First-principles data

| Compound | Symmetry | Theory | ⟨q_Bader⟩(Mo) [e] | ⟨q_Bader⟩(Ni) [e] | ⟨q_Bader⟩(Al) [e] |
|---|---|---|---|---|---|
| Al1 Mo1 Ni14 | P4/mmm | r²SCAN | 0.75 | -0.20 | 2.09 |